First-principles data

crystal & system & method & remark & equilibrium charge state for E$_F$ = E$_{VBM}$ of a-InGaZnO$_4$ [e] & equilibrium defect charge in the n-type limit, E$_F$ = E$_C$ of amorphous InGaZnO$_4$ [e] \\
\hline
vacant O site with 2 N occupying 2 adjacent O sites, near the amorphous Al$_2$O$_3$/amorphous InGaZnO$_4$ interface & z = 2.0 Å into amorphous Al$_2$O$_3$, with z = 0 at interface 1 & DFT (r2SCAN) & one site in one model; shallow levels aren't counted; includes a wider rearrangement of the stack & 3 & 1 \\
N on the O site near the a-SiO$_2$/a-InGaZnO$_4$ heterointerface (interface model 2) & z = 6.4 Å into amorphous InGaZnO$_4$, with z = 0 at interface 1 & hybrid DFT (HSE06) & one site in one model; shallow levels aren't counted; includes a wider rearrangement of the stack & 4 & -1 \\